Computed values

Compound	Space group	Functional	Result
MoSbTi4	P4/mmm, no. 123	PET-OMAD, harmonic (on a structure that the potential relaxed and DFT didn't)	MLIP-predicted lowest ω_opt(Γ) (< 0 if imaginary) 95 cm^-1; MLIP highest zone-center phonon frequency without the non-analytical correction 269 cm^-1; minimum phonon frequency over cell-doubling q-points with a machine-learned interatomic potential (negative values denote imaginary frequencies) 10 cm^-1; imaginary soft-mode frequency from an ML potential (most negative value, 0 if none) 0 cm^-1; highest phonon frequency from a machine-learned interatomic potential 283 cm^-1; MLIP-predicted mean phonon wavenumber 172 cm^-1
BaCl4Sn	P4/mmm, no. 123	a learned potential, harmonic, on a structure that the potential relaxed and DFT didn't	MLIP-predicted lowest ω_opt(Γ) (< 0 if imaginary) -77 cm^-1; MLIP highest zone-center phonon frequency without the non-analytical correction 211 cm^-1; minimum phonon frequency over cell-doubling q-points with a machine-learned interatomic potential (negative values denote imaginary frequencies) -79 cm^-1; imaginary soft-mode frequency from an ML potential (most negative value, 0 if none) -79 cm^-1; highest phonon frequency from a machine-learned interatomic potential 225 cm^-1